First-principles data

HSE06 hybrid DFT gives interstitial H near the interface of orthorhombic Hf0.5Zr0.5O2(100) on amorphous Al2O3 (6.4 Å into the orthorhombic Hf0.5Zr0.5O2 from interface 1, bonded to 1 O at charge +1, bonded to 1 Hf + 2 Zr at charge -1) (remark: one site in one model) a net magnetic moment (spin only) in charge state -1 of 0.00 μB, a shortest bond distance from the H atom, to a neighbouring Hf, charge state -1 of 1.985 angstrom and a q_IAO(H), charge state -1 of -0.23 e.
r2SCAN on HSE06 geometries gives a pair made of a hafnium dopant on an indium site and a zinc-on-gallium antisite defect (Hf_In–Zn_Ga) in Ga1 In1 O4 Zn1 (No. 10) (Ga and Zn ordered in rows, charge +1, spin 1/2, on the In site with 6 O at a mean 2.19 Å, about Cs symmetry, nucleus: Zn with 5 O at 1.96 to 2.20 Å, 2.05 Å from the atom with the most spin, mean of 2 alike) (remark: the isotropic part lacks core polarization) an a_iso(⁶⁷Zn) of -12.9 MHz and an axial hyperfine parameter b(⁶⁷Zn) (where A∥ = a + 2b) of -1.01 MHz.
ωB97M-V/SMD//B3LYP-D4 gives the third transition state in the aqueous cleavage of the Si-N bond of Si(CH3)2(NH2)-NHSiH3 (a cluster model of SiCN) by two HF (3 further explicit waters, etchant at 1 mol/L, its parts already together, associative path; at this point: Si-N breaks) a Wiberg bond order (WBO) of the silicon–nitrogen bond to the leaving group of 0.17, an IAO atomic charge at the Si centre of 1.70 e and a partial charge on the leaving nitrogen from intrinsic atomic orbital analysis of -1.00 e.
DFT (PBEsol) predicts that RP-phase Sr5Hf4O13 (stress-free, space group Cmc21, the ideal Ruddlesden-Popper cell's axes a ≤ b) (remark: the same calculation in r2SCAN+rVV10 missed its lab check) has a frequency of the soft mode polarized along a of 128 cm-1, a soft phonon frequency for polarization along b of 128 cm-1, a wavenumber of the soft transverse optical phonon polarised along c of 223 cm-1, an a-axis soft-mode contribution normalized to the a-axis ionic dielectric constant of 0.13, a ratio of the soft-mode dielectric strength to the ionic permittivity along b of 0.13 and a fraction of the c-axis ionic permittivity due to the soft mode of 0.13.
LAK on r2SCAN geometries gives an O atom (bonded to 1 In and 2 Zn; 2.96 Å from the defect) at an O vacancy (charge +2; the missing O was bonded to 4 In; nearest metals In at 2.6 Å, In at 2.7 Å, In at 2.7 Å, In at 2.8 Å and Zn at 3.4 Å) in amorphous In-Zn oxide (In:Zn = 1:1) (remark: such values missed their lab check; a learned potential made the glass; includes a lasting rearrangement of the glass; the sign means little, as η is near 1) a ¹⁷O NMR quadrupolar coupling parameter C_Q of -3.13 MHz.
LAK on r2SCAN geometries gives InAs (space group F-43m) doped with Hg to 1.1×10²¹ cm⁻³ (6.25% substitution of In) (periodic array of neutral dopants, at the undoped r2SCAN+rVV10 lattice, no spin-orbit coupling) (remark: not checked against measurements) a free-hole-to-acceptor ratio p/N_A of 1.
PBE0-D3(BJ) on r2SCAN+rVV10 geometries predicts that one CH4 molecule in amorphous GeSe2 (remark: not checked against measurements; a learned potential made the glass; in some cells the gas only turns or shifts at the saddle, or the barrier is only a lower bound for its path, or a lower path may be missing) has an activation energy for permeation, from the gas phase to the top of the easiest path through the glass (median of 5 cells) of 0.71 eV.
HSE06 hybrid DFT predicts that a pair made of a lanthanum dopant on a zirconium site and a silicon dopant on a hafnium site (La_Zr–Si_Hf) in ordered Hf0.5Zr0.5O2 (No. 7) (an ordered alloy, in its lowest form at each charge) (remark: not checked against measurements) has a shift of the defect formation energy on -1.5% hydrostatic volume change, q = -1, Fermi level pinned at the valence band maximum of 304 meV, a shift of the defect formation energy on +1.5% hydrostatic volume change, q = -1, Fermi level pinned at the valence band maximum of -310 meV, a formation enthalpy change of the defect in charge state -1 with -2% equibiaxial strain in the (001) plane, Fermi energy at the valence-band edge of 487 meV, a formation enthalpy change of the defect in charge state -1 with +2% equibiaxial strain in the (001) plane, Fermi energy at the valence-band edge of -744 meV, a change in defect formation energy at -1% strain under uniaxial stress along [100], charge state -1, Fermi level at the VBM of 92 meV and a change in defect formation energy at +1% strain under uniaxial stress along [100], charge state -1, Fermi level at the VBM of -121 meV.
r2SCAN+rVV10//rev-vdW-DF2 gives WOF4* → WOF3* + F* on I-precovered, Si-terminated tetragonal WSi2(112) (5.6 I/nm²) (1.24 nm² cell) (remark: the same calculation in rev-vdW-DF2 missed its lab check on clean surfaces' barriers; the surface itself rearranges; the layer has a lower arrangement that the search missed; the layer rearranges into a higher form than its reference, and a lower one may exist; may include a further rebuilding of the surface) an activation energy from the adsorbed reactant of 1.06 eV.
HSE06 on r2SCAN geometries gives an In atom (bonded to 6 O; 2.72 Å from the defect) at interstitial H (charge -1; as a hydroxyl; nearest metals In at 2.4 Å, In at 2.7 Å, In at 2.8 Å, Ga at 2.9 Å and In at 3.4 Å) in non-crystalline In–Ga–Zn oxide with [In]:[Ga]:[Zn] = 10:1:1 (remark: such values missed their lab check, which had only other elements; a learned potential made the glass; the structure isn't a minimum in HSE06; it may ionize in a larger cell; metals trap two of the electrons, and in HSE06 such forms are almost never as stable as charge +1; includes a lasting rearrangement of the glass) a QCC C_Q for In-115 of -241 MHz.
rev-vdW-DF2 gives an isolated Pt atom adsorbed on the bare (10-10) facet of wurtzite ZnO (remark: the same calculation in r2SCAN+rVV10 missed its lab check on metal adatoms; the adatom is metastable, as it's lower once it enters or rearranges the surface) an atomic adsorption energy with respect to the isolated atom (negative means binding) of -3.018 eV.
binary-encounter-Bethe (BEB) theory on G0W0 levels//ωB97X-D3(BJ) predicts that gaseous PdH(hfac) (name: (hexafluoroacetylacetonato)hydridopalladium) (remark: not checked against measurements) has a peak electron-impact total ionization cross section (TICS) of 24.4 Å² and an electron kinetic energy at the ionisation cross-section peak (E_peak) of 102 eV.